Calculations on NiPd2Sc4Zn [R-3m, no. 166] with r2SCAN yield an elastic modulus C33 of 165.8 GPa, an elastic modulus C44 of 27.76 GPa, an isotropic Poisson ratio (VRH) of 0.362, a longitudinal sound velocity vl (polycrystalline) of 4.994 km s⁻¹, a transverse elastic wave velocity in the polycrystal of 2.321 km s⁻¹ and an elastic-constant Debye temperature TD of 299.8 K.
Calculations on Ni4ScZn [F-43m, no. 216] with MACE-MPA-0 (machine-learned potential) yield a lowest ω_opt(Γ) (< 0 if imaginary) of 99.19 cm-1.
With HSE06+D3(BJ), we obtain for S4Se4TaW3 [Imm2, no. 44] (-0.8% biaxial strain parallel to (010)) a calculated band gap of 0.00 eV.
Calculations on Bi3O4I [P4/mmm] with PBEsol yield an atomic volume of 18.8 A^3/atom.
With PBEsol, we obtain for Fe3Mn2NiPt2 [Pmm2, no. 25] (9 GPa) (remark: not the ground state; doubtful: it relaxed to a cell whose proportions differ from the given one's by over 8%) a density of electronic states g(E) within roughly 0.2 eV on either side of the Fermi level of 1.024 states/eV per atom, a spin polarization near the Fermi level of 13.40 % and a largest on-site spin moment of 2.068 μ_B.
Calculations on C12H12N2Te2 [P-1, no. 2] with r²SCAN+D3(BJ) yield a hole effective mass mh* harmonically averaged over directions of 1.294 m₀.
With r2SCAN, we obtain for CuIn2MnS4 [Fmm2, no. 42] a density of electronic states g(E) within roughly 0.4 eV on either side of the Fermi level of 0.312 states/eV per atom, a spin polarization near the Fermi level of -53.93 % and a largest on-site spin moment of 4.065 μ_B.
With MGGAC, we obtain for Pb5Se6Sr [C2/m, no. 12] a hole effective mass mh* harmonically averaged over directions of 0.296 m₀.
Calculations on AlAsGaP [Pmm2, no. 25] (6 GPa) with SevenNet-0 (machine-learned potential) yield an atomic volume of 20.6 A^3/atom.
With MACE-MPA-0 (machine-learned potential), we obtain for CoFe2Ge [P4/mmm, no. 123] a bulk modulus of 180 GPa.
Calculations on CuPt-ordered Ga2PAs [R3m] (at 2 GPa) with CHGNet 0.3.0 (machine-learned potential) yield a lowest ω_opt(Γ) (< 0 if imaginary) of 52.54 cm-1.
With r2SCAN, we obtain for ZrSiC2 [Pmc21] an atomic volume of 12.9 A^3/atom.